Calculated properties

At the DFT-PBEsol level, rhombohedral MnCo3PbSn3 in R3 shows a density of states within about 0.2 eV of the Fermi energy of 0.831 states/eV per atom, a near-EF spin polarization of -49.72 % and a largest local magnetic moment (spin contribution) of 2.478 μ_B.